First-principles data

r²SCAN predicts that WTaCsO₆ (space group P4₁22, tetragonal) has a magnetic moment of 0.00 μB per atom. r2SCAN+rVV10 gives Ba2PdH4 (space group P21/m) a magnetic moment of 0.00 μB per atom. HSEsol predicts that Ga₁₄ZnGeN₁₆ (space group P4̄m2, tetragonal) has a magnetic moment of 0.00 μB per atom. r2SCAN+rVV10 predicts that CdS (cadmium monosulfide) (space group R3̄, rhombohedral) has a magnetic moment of 0.00 μB per atom. r2SCANh predicts that TcMgSi₆₂ (space group R3m, rhombohedral) (remark: the magnetic order is undecided) has a magnetic moment of 0.05 μB per atom. r²SCAN gives Pr₁₀H₆Se₁₅ (space group P6₃/m, hexagonal) (remark: 4f moments left out) a magnetic moment of 0.00 μB per atom. HSE gives BiK₂F₇ (space group P2₁/c, monoclinic) a magnetic moment of 0.00 μB per atom. r2SCANh gives ReRbO₃ (space group Cmmm, orthorhombic) a magnetic moment of 0.00 μB per atom. r²SCAN gives CsLiTi2Ir11Sb2 (space group P4/mmm) a magnetic moment of 0.00 μB per atom. r²SCAN predicts that PtCu₂K₂S₄ (space group C2/m, monoclinic) has a magnetic moment of 0.00 μB per atom. r²SCAN gives HfLa₂N₃ (space group C2/m, monoclinic) a magnetic moment of 0.00 μB per atom. r²SCAN predicts that SrMg3Rh2 (space group P6/mmm) has a magnetic moment of 0.00 μB per atom. r²SCAN gives Cd₃Sb₂O₆ (space group P1̄, triclinic) a magnetic moment of 0.00 μB per atom. r²SCAN gives Nb₂TiB₆ (space group P6/mmm, hexagonal) a magnetic moment of 0.00 μB per atom. r²SCAN gives Ru₅Hf₄Si (space group P4/mmm, tetragonal) a magnetic moment of 0.00 μB per atom. r2SCAN+rVV10 gives SrGa2Te4 (space group P4/nbm) a magnetic moment of 0.00 μB per atom.